DFT results

Q: What does DFT (r2SCAN) give for Hf3NiP2 (space group Pnma)?
A: The mean Bader charge on hafnium atoms is 1.38 e, the mean Bader charge on nickel atoms is -0.76 e and the mean Bader charge on phosphorus atoms is -1.68 e.

Task: estimate the DFT (r2SCAN) result for tetragonal La₂ScRh₄Ga₃ (space group #115).
Answer: principal component of the electric field gradient at the lanthanum site -3.00 ×10²¹ V/m², EFG asymmetry (La) 0.41, size of the La NMR quadrupolar coupling C_Q 14.9 MHz, highest pure quadrupole resonance frequency of lanthanum 3.14 MHz, principal component of the electric field gradient at the scandium site 2.32 ×10²¹ V/m² and EFG asymmetry (Sc) 0.00

Q: What does r2SCAN+rVV10 give for monoclinic Tl(NH₃)₂Br (space group #15)?
A: The minimum N–H interatomic distance is 1.01 Å, the minimum H–Br interatomic distance is 2.59 Å and the minimum Tl–N interatomic distance is 2.60 Å.

Task: estimate the r2SCAN+rVV10 result for monoclinic Sr₂AlGeAs (space group #11).
Answer: C44 22.1 GPa, C55 14.6 GPa, C66 23.0 GPa, C15 4.5 GPa, C25 -0.9 GPa and C35 5.0 GPa

Task: estimate the DFT (r2SCAN) result for cubic AgTi₂S₄ (space group #227).
Answer: relative change in magnetic moment per unit volumetric strain, (dM/M)/(dV/V) 2.38 and bulk modulus of elasticity 87.3 GPa

Task: estimate the DFT (r2SCAN) result for tetragonal La₂ScGe₂ (space group #127).
Answer: size of the Sc NMR quadrupolar coupling C_Q 16.6 MHz, highest pure quadrupole resonance frequency of scandium 3.55 MHz, principal component of the electric field gradient at the germanium site 10.0 ×10²¹ V/m², EFG asymmetry (Ge) 0.35, size of the Ge NMR quadrupolar coupling C_Q 47.5 MHz and highest pure quadrupole resonance frequency of germanium 7.84 MHz

Q: What does r2SCAN+rVV10 give for triclinic C₁₆H₁₆O₃ (space group #2)?
A: The minimum C–H interatomic distance is 1.08 Å, the smallest carbon–carbon separation d_min is 1.21 Å and the minimum C–O interatomic distance is 1.36 Å.

Task: estimate the hybrid DFT (HSE06) result for hexagonal Na₃As (space group #194).
Answer: calculated minimum direct band gap 0.74 eV and calculated band-gap energy (incl. SOC) 0.67 eV

Q: What does r2SCAN+rVV10 give for Na4MgSi2Te6 (space group C2)?
A: The C46 is 3.6 GPa.

Task: estimate the DFT (r2SCAN) result for orthorhombic MgTaPt₂ (space group #25).
Answer: Ta 5d PDOS at E_F (states/eV/Ta atom) 1.07 and Pt 5d PDOS at E_F (states/eV/Pt atom) 0.25

Task: estimate the DFT (r2SCAN) result for tetragonal SrAg₂Se₂ (space group #139).
Answer: E(VB) − E(VB−1) 0.10 eV

Task: estimate the DFT (r2SCAN) result for W3Fe3C (space group Fd-3m).
Answer: atomic volume 12.5 Å³ per atom

Q: What does r2SCAN shifted to the HSE06 gap give for tetragonal spinel Cu₂GeO₄?
A: The real part of the refractive index at 589 nm with the electric field perpendicular to c is 2.20 and the RI at 589 nm (along c) is 1.88.

Q: What does DFT (r2SCAN) give for hexagonal Mg₃Ir (space group #185)?
A: The Drude plasma energy ħΩ_p is 4.43 eV, the RMS Fermi velocity is 6.44 ×10⁵ m/s, the ρ·λ is 17.6 ×10⁻¹⁶ Ω m², the smallest intraband plasma frequency is 4.39 eV, the highest plasma frequency ω_p in any direction is 4.44 eV and the ρ × λ (best axis) is 17.0 ×10⁻¹⁶ Ω m².

Q: What does r2SCAN+rVV10 give for tetragonal Ag₂CdSiSe₄ (space group #121)?
A: The elastic shear modulus is 12.7 GPa, the Young's modulus is 35.6 GPa, the lateral contraction ratio ν is 0.40, the density ρ is 5.52 g cm⁻³, the bulk modulus of elasticity is 57.5 GPa and the A^U is 0.48.

Q: What does DFT (r2SCAN) give for monoclinic Cs₂Sb₂OF₁₀ (space group #13)?
A: The E_f is -2.71 eV/atom.